[r2SCAN ΔSCF on r2SCAN+rVV10 geometries] α-cristobalite SiO2(101) with 4.9 Q³ silanols/nm², V atom (in C6H16O4V; bonded to 4 O, and to O of the surface) of the adsorbed product of the step O-VO(OiPr)2* + H2O → O-V(OH)2(OiPr)2* (earlier: VO(OiPr)3 binds at O-H and loses OiPr as iPrOH), adsorbed at an areal density of 0.61/nm² (remark: not checked against measurements; the product may have lower forms; less sure for a transition metal in a compound): initial-state part of the V 2p3/2 shift (relative to V bonded to 4 O in gaseous VO(OiPr)3) = 2.35 eV
[r2SCAN ΔSCF on r2SCAN+rVV10 geometries] β-Si3N4(0001) with 6.0 NH2 and 6.0 NH per nm², V atom (in C6H14O3V; bonded to 3 O, and to N of the surface) of the adsorbed product of the step N-H* + VO(OiPr)3 → N-VO(OiPr)2* + iPrOH, coverage 0.67 per nm² (remark: not checked against measurements; the product may have lower forms; less sure for a transition metal in a compound): initial-state part of the V 2p3/2 shift (relative to V bonded to 4 O in gaseous VO(OiPr)3) = -0.63 eV